## amorphous Zr2Al2O7 network, reaction Al-O + H2 → Al-H + H-O of one molecule with one Al-O bond, for cleavage of one 1.81 Å bond chosen for its low final-state energy, with attack on Al bound to 5 O and the leaving O bridging 2 Al and 1 Zr at 104° and 136° to the cleaved bond
r2SCAN+rVV10 results
remark: a learned potential made the glass
zero-point energy correction to the pre-reaction complex energy (relative to the free gas and the empty glass): 0.23 eV

## silicon (amorphous, hydrogenated, 10 at.% H, cell formula H12Si108), reaction Si-Si + CH3OH → Si-OCH3 + H-Si of one molecule with one Si-Si bond, for cleavage of one 2.47 Å bond selected for a low saddle-point energy, between the attacked Si (bonded to 4 Si) and the leaving Si (bonded to 4 Si, at 102°, 104° and 135° to the bond)
r2SCAN+rVV10 results
remark: a learned potential made the glass; other bonds change too; some cells of the glass have a lower form
zero-point energy correction to the pre-reaction complex energy (relative to the free gas and the empty glass): 0.08 eV

## porous OSG (SiCOH) with CH3/Si = 2/3 (Si27C18O45H54 cell), reaction Si-O + CH3OH → Si-OCH3 + H-O of one molecule with one Si-O bond, for one representative 1.61 Å Si–O bond, attacked Si coordinated by 4 O, leaving O by 2 Si, Si–O–Si angle 143°
r2SCAN+rVV10 results
remark: the glass is a bond-switching model
zero-point energy correction to the pre-reaction complex energy (relative to the free gas and the empty glass): 0.04 eV
zero-point contribution to the energy of reaction (referenced to the isolated molecule and pristine glass): 0.05 eV

## organosilicate glass (SiCOH) with CH2 as a quarter of its bridges (modelled as Si32C16O48H32), reaction Si-C + CH3OH → Si-OCH3 + H-C of one molecule with one Si-C bond, at one 1.86 Å bond picked for a low transition state, with the attacked Si bonded to 3 O and 1 C, and the leaving C to 2 H and 2 Si at angles of 108°, 111° and 114° to the bond
r2SCAN+rVV10 results
remark: the glass is a bond-switching model
zero-point energy correction to the pre-reaction complex energy (relative to the free gas and the empty glass): 0.07 eV
ZPE of the transition state minus that of the free gas and the empty glass: -0.08 eV
zero-point contribution to the energy of reaction (referenced to the isolated molecule and pristine glass): 0.07 eV